Simulation summary

Compound, Case, Method, Remark, log10 uptake rate on Cu(111) minus log10 uptake rate on Si3N4 at 150 °C, log10 uptake rate on Cu(111) minus log10 uptake rate on Si3N4 at 250 °C, log10 uptake rate on Cu(111) minus log10 uptake rate on Si3N4 at 350 °C
bare Cu(111) versus amorphous Si3N4 with 4.3 NH2 and 4.3 NH per nm², "initial uptake of tetrakis(dimethylamido)zirconium with no inhibitor, precursor at 10 Pa", transition-state theory on r²SCAN+rVV10 (no better than guessing on published processes), "this method missed its lab check on sticking probabilities; first steps on ideal surfaces, not a film's selectivity; one patch of a glass that a learned potential made; the slab has a lower form; this approach missed its lab check on selectivity; uptake on Cu(111) may be too high", 0.3, 1.6, 3.0